Simulation summary

r²SCAN gives hexagonal Hg4OF6 (#186) a rms displacement at 298 K (Hg, c) of 0.111 Å, a rms displacement at 298 K (Hg, perpendicular to c) of 0.122 Å, a rms displacement at 298 K (O, c) of 0.098 Å, a rms displacement at 298 K (O, perpendicular to c) of 0.102 Å, a rms displacement at 298 K (F, c) of 0.146 Å and a rms displacement at 298 K (F, perpendicular to c) of 0.142 Å.

r²SCAN+rVV10 gives defect chalcopyrite HgGa2Se4 a rms displacement at 298 K (Hg, c) of 0.149 Å, a rms displacement at 298 K (Hg, perpendicular to c) of 0.137 Å, a rms displacement at 298 K (Ga, c) of 0.104 Å, a rms displacement at 298 K (Ga, perpendicular to c) of 0.111 Å, a rms displacement at 298 K (Se, c) of 0.108 Å and a rms displacement at 298 K (Se, perpendicular to c) of 0.108 Å.

r²SCAN predicts that orthorhombic Cu2NiSiS4 (#42) has a rms displacement at 298 K (Cu, a) of 0.115 Å, a rms displacement at 298 K (Cu, b) of 0.113 Å, a rms displacement at 298 K (Cu, c) of 0.111 Å, a rms displacement at 298 K (Ni, a) of 0.096 Å, a rms displacement at 298 K (Ni, b) of 0.092 Å and a rms displacement at 298 K (Ni, c) of 0.106 Å.

r²SCAN predicts that orthorhombic CaGaB3O7 (#67) has a rms displacement at 298 K (B, a) of 0.064 Å, a rms displacement at 298 K (B, b) of 0.058 Å, a rms displacement at 298 K (B, c) of 0.057 Å, a rms displacement at 298 K (O, a) of 0.072 Å, a rms displacement at 298 K (O, b) of 0.061 Å and a rms displacement at 298 K (O, c) of 0.059 Å.

r²SCAN predicts that hexagonal K6CdO4 (potassium cadmium oxide) (#186) has a rms displacement at 298 K (K, c) of 0.137 Å, a rms displacement at 298 K (K, perpendicular to c) of 0.135 Å, a rms displacement at 298 K (Cd, c) of 0.102 Å, a rms displacement at 298 K (Cd, perpendicular to c) of 0.101 Å, a rms displacement at 298 K (O, c) of 0.121 Å and a rms displacement at 298 K (O, perpendicular to c) of 0.127 Å.

r²SCAN+U predicts that triclinic Sr6MnIn(BO3)6 (#2) has a rms displacement at 298 K (O, a) of 0.091 Å, a rms displacement at 298 K (O, b) of 0.090 Å and a rms displacement at 298 K (O, c) of 0.093 Å.

r²SCAN predicts that ZnAlF5·2H2O (Imma) has a rms displacement at 298 K (F, a) of 0.095 Å, a rms displacement at 298 K (F, b) of 0.112 Å and a rms displacement at 298 K (F, c) of 0.117 Å.

r²SCAN predicts that CuZn2(AsO4)2 (P-1) has a rms displacement at 298 K (Cu, a) of 0.071 Å, a rms displacement at 298 K (Cu, b) of 0.085 Å, a rms displacement at 298 K (Cu, c) of 0.105 Å, a rms displacement at 298 K (Zn, a) of 0.091 Å, a rms displacement at 298 K (Zn, b) of 0.094 Å and a rms displacement at 298 K (Zn, c) of 0.096 Å.

r²SCAN+U gives tetragonal CaMn(SeO4)2 (#119) a rms displacement at 298 K (Ca, c) of 0.072 Å, a rms displacement at 298 K (Ca, perpendicular to c) of 0.094 Å, a rms displacement at 298 K (Mn, c) of 0.087 Å, a rms displacement at 298 K (Mn, perpendicular to c) of 0.121 Å, a rms displacement at 298 K (Se, c) of 0.067 Å and a rms displacement at 298 K (Se, perpendicular to c) of 0.089 Å.

r²SCAN predicts that monoclinic MgSbF5 (#14) has a rms displacement at 298 K (Mg, a) of 0.087 Å, a rms displacement at 298 K (Mg, b) of 0.090 Å, a rms displacement at 298 K (Mg, c) of 0.092 Å, a rms displacement at 298 K (Sb, a) of 0.091 Å, a rms displacement at 298 K (Sb, b) of 0.089 Å and a rms displacement at 298 K (Sb, c) of 0.083 Å.

r²SCAN+rVV10 gives monoclinic Y2Ag2Te3Se (#8) a rms displacement at 298 K (Ag, a) of 0.148 Å, a rms displacement at 298 K (Ag, b) of 0.172 Å, a rms displacement at 298 K (Ag, c) of 0.178 Å, a rms displacement at 298 K (Y, a) of 0.111 Å, a rms displacement at 298 K (Y, b) of 0.104 Å and a rms displacement at 298 K (Y, c) of 0.107 Å.

r²SCAN predicts that orthorhombic Ag3SbS4 (#31) has a rms displacement at 298 K (Ag, a) of 0.218 Å, a rms displacement at 298 K (Ag, b) of 0.208 Å, a rms displacement at 298 K (Ag, c) of 0.200 Å, a rms displacement at 298 K (Sb, a) of 0.118 Å, a rms displacement at 298 K (Sb, b) of 0.121 Å and a rms displacement at 298 K (Sb, c) of 0.118 Å.